- Cd3Cr9S16 (P63mc, No. 186): r2SCAN largest atomic moment 2.98 μB, magnetisation 0.00 T, size of the spin polarisation at Fermi level 0.00 %, lead of parallel spins over the best other order -36.3 meV per magnetic atom
- Li5Fe2AlO8 (C2, No. 5): r²SCAN+U (remark: the magnetic order is undecided) largest atomic moment 3.35 μB, magnetisation 0.71 T, lead of parallel spins over the best other order 0.0 meV per magnetic atom
- Nb5Fe4Pd (C2/m): r2SCAN largest atomic moment 2.78 μB, magnetisation 0.49 T, size of the spin polarisation at Fermi level 3 %, lead of parallel spins over the best other order -7 meV per magnetic atom
- AuSnBO4 (P1): r²SCAN+rVV10 (remark: the magnetic order is undecided) largest atomic moment 0.17 μB, magnetisation 0.01 T, size of the spin polarisation at Fermi level 10 %, lead of parallel spins over the best other order 0.0 meV per magnetic atom
- Ti6VMn6Fe2Ga2Si (C2/m, No. 12): r2SCAN largest atomic moment 2.51 μB, magnetisation 0.03 T, size of the spin polarisation at Fermi level 12 %
- MnSnVO6 (P21/c, No. 14): r²SCAN+U+rVV10 largest atomic moment 3.32 μB, magnetisation 0.49 T, lead of parallel spins over the best other order 2 meV per magnetic atom
- Co2GeTe5 (P63/mmc, No. 194): r²SCAN+rVV10 (remark: the magnetic order is undecided) largest atomic moment 0.53 μB, magnetisation 0.00 T, size of the spin polarisation at Fermi level 0.00 %, lead of parallel spins over the best other order 0.0 meV per magnetic atom
- Ag2PtZrO5 (P21/c): r2SCAN largest atomic moment 0.32 μB, magnetisation 0.00 T, size of the spin polarisation at Fermi level 0.00 %, lead of parallel spins over the best other order -5 meV per magnetic atom
- AlV2O4 (Fd-3m, No. 227): r2SCAN largest atomic moment 1.77 μB, magnetisation 0.00 T, size of the spin polarisation at Fermi level 0.00 %, lead of parallel spins over the best other order -219 meV per magnetic atom
- TaFe4 (I4/mmm, No. 139): r2SCAN largest atomic moment 2.85 μB, magnetisation 0.00 T, size of the spin polarisation at Fermi level 0.00 %, lead of parallel spins over the best other order -8 meV per magnetic atom
- GaRuNbO6 (P-1, No. 2): r²SCAN+U largest atomic moment 1.15 μB, magnetisation 0.00 T, lead of parallel spins over the best other order -105 meV per magnetic atom
- ZrTiVO6 (Ama2, No. 40): r²SCAN+U largest atomic moment 0.77 μB, magnetisation 0.00 T, lead of parallel spins over the best other order -1 meV per magnetic atom